orthorhombic ordered In0.5Ga0.5Te (space group I222, orthorhombic) by r²SCAN -> density 5.890 g/cm3, mean nearest-neighbor separation 2.886 Å, lattice parameter a 6.990 Å, b 8.367 Å, c-axis length 8.478 Å, avg. NN distance at the Te site (2 neighbors) 2.741 Å
trigonal ordered Sn0.5Si0.5C (space group P3m1, trigonal), +2.4% biaxial strain parallel to (0001) by r²SCAN -> effective mass of electrons 0.38 m_0
monoclinic Fe2Mn (space group C2/m, monoclinic), -1.6% biaxial strain parallel to (010) by PBEsol -> density of states N(E) averaged over approximately EF ± 0.4 eV 1.189 states/eV per atom, maximum atom-resolved spin moment 1.318 μ_B, average in-plane stress (tensile positive) -5.822 GPa
tetragonal PbCsCl3 (space group I4/mcm, tetragonal) by optB86b-vdW (remark: doubtful: it includes the strain energy of another functional's geometry) -> energy relative to the Pm-3m phase -14.42 meV per atom